Simulation summary

formula	symmetry	method	calculated band gap [eV]
Si2Y2Zn	No. 12	r2SCAN	0.00
Ge2TeSe	R3m	HSE06	0.45
F6MgSi	No. 148	HSE06	10.41
Cl5KMnZn	No. 15	r2SCAN+U+rVV10	4.23
CuAu-ordered Ga0.5Al0.5As	-	GW (G0W0@r2SCAN)	2.09
F5OPbV	No. 57	HSE06	3.65
Hf2Zr2Co2In5	P2/m	r2SCAN	0.00
C12H22Cl2MgN10O6	No. 2	HSE06	3.95
FrRb2I3	P-3m1	HSE06	4.74
B3Ba3FO9Zn2	No. 62	HSE06	5.42
C9H9BrCuN5	No. 2	HSE06	3.59
Cr2Eu2O7	No. 12	HSE06	1.05
CuMnSe5Sn2	No. 36	HSE06	0.00
As8Hf4Ni3	No. 115	r2SCAN	0.00
K2MgZn3F12	R-3m	HSE06	0.00
Cr3Na3S8Si	No. 166	HSE06	2.22
ordered K0.5Na0.5I	No. 166	HSE06	4.85
CaCO3	P-1	HSE06	6.82
C13H11FO4	No. 2	HSE06	3.62
NiO2Rb2	No. 139	GW (G0W0@r2SCAN)	4.16
AsCoKO4	No. 148	HSE06	3.84
Li4CrSbO6	C2	r2SCAN+U	3.67
C10H19NO6	No. 1	HSE06	6.71
Br7Cs3Hg2	No. 65	HSE06	0.71